According to r²SCAN0, InGaSSe in #160 (+1.6% biaxial strain in the (0001) plane, other dimensions held) has a computed min. direct gap of 2.166 eV.